First-principles data

In1 Mn2 O6 Ta1 (space group R3) | r²SCAN+U | in-plane electron effective mass m*ab 0.39 m_e | electron effective mass me* along the c direction 0.68 m_e